r2SCAN on HSE06 geometries predicts that a H–vacancy defect pair (H_i–V_Al) in α-Al2O3 (charge -1, spin 1/2, about C1 symmetry, nucleus: Al with 6 O at 1.85 to 1.97 Å, 3.99 Å from the atom with the most spin) (remark: the isotropic part lacks core polarization) has an isotropic ²⁷Al hyperfine coupling a of 3.76 MHz and an axial ²⁷Al hyperfine coupling b (A∥ = a + 2b) of 1.91 MHz.